DFT results

HSE06 predicts that MnSeS (space group P-3m1) (2 + 2 superlattice) has a calculated E_gap of 0.0 eV.